Computed values

compound; space group; theory; ρλ along the c-axis [10⁻¹⁶ Ω m²]
RuCu intermetallic; P4mm; r2SCAN meta-GGA; 19.90